DFT results

1. Sn2 Zn1 Zr1 (P4/mmm): optB88-vdW density of states within about 0.2 eV of the Fermi level 0.575 states/eV per atom, mean Fermi velocity 6.494 10⁵ m/s
2. γ-MoC (P-6m2), +2% biaxial strain in the (0001) plane: HSE03 density of states within about 0.2 eV of the Fermi level 0.181 states/eV per atom, mean Fermi velocity 6.030 10⁵ m/s, energy relative to the unstrained cell 21.41 meV/atom, mean in-plane stress, positive in tension 16.01 GPa
3. C1 Ir1 V2 (R3m): GGA-PBEsol density of states within about 0.2 eV of the Fermi level 0.584 states/eV per atom, mean Fermi velocity 3.083 10⁵ m/s
4. Hf2BSe (P63/mmc), on the lattice of Hf2CSe: LDA density of states within about 0.2 eV of the Fermi level 0.424 states/eV per atom